{"formula": "Hg3Ir4Si", "sg": "I4/mmm, No. 139", "xc": "r2SCAN+SOC", "volume [Å³ per atom]": 16.0}
{"formula": "Al4PdSc5", "sg": "P4/mmm, No. 123", "xc": "DFT (r2SCAN)", "volume [Å³ per atom]": 18.9}
{"formula": "O6PbSr2Ti", "sg": "R-3, No. 148", "xc": "DFT (PBEsol)", "volume [Å³ per atom]": 13.2}
{"formula": "CaCu2O3", "sg": "Pmmn, No. 59", "xc": "optB88-vdW", "volume [Å³ per atom]": 12.7}